DFT results

Crystal; Case; Functional; Remark; Quadrupole coupling C_Q of ¹⁷O [MHz]
amorphous InGaZnO4 of low density (5.24 g/cm³); O atom (bonded to 2 In and 1 Ga at 1.86 to 2.16 Å), defect-free, quenched sample 6; r²SCAN with semicore states; "such values missed their lab check; a learned potential made the glass"; 4.26